First-principles data

According to r2SCAN+rVV10, CsLiMgI4 (space group I222) has a V/N of 43.2 Å³ per atom.

According to PBE, layered LiO<sub>2</sub>Rh (space group R-3m) has a V/N of 9.7 Å³ per atom.

According to r²SCAN, LaCm<sub>3</sub>O<sub>6</sub> (space group C2/m) has a V/N of 15.4 Å³ per atom.

At the r2SCAN+U level, CrMn<sub>2</sub>O<sub>6</sub>Ru (space group R3) shows a V/N of 10.5 Å³ per atom.